Simulation summary

Q: What does r2SCAN give for a vacancy of As next to a vacancy of Ga in zinc-blende GaAs in F-43m (charge -2) (remark: such values missed their lab check, which had only other elements; one k-point can split like atoms by about 0.3 eV)?
A: The initial-state Ga 2p BE shift vs. the perfect crystal (avg. of 2 atoms, 2.7 Å from defect center) is 0.06 eV, the initial-state Ga 2p BE shift vs. pristine bulk (one atom, 3.4 Å from defect center) is 0.32 eV, the Ga 2p BE(defective) − BE(pristine), initial state only, 4-atom mean for the lower-valued of 2 kinds of site at 4.1 Å from the defect centre is -0.68 eV, the Ga 2p BE(defective) − BE(pristine), initial state only, 2-atom mean for the higher-valued of 2 kinds of site at 4.1 Å from the defect centre is -0.57 eV and the initial-state Ga 2p BE shift vs. the perfect crystal (avg. of 3 atoms, 4.9 Å from defect center) is -0.61 eV.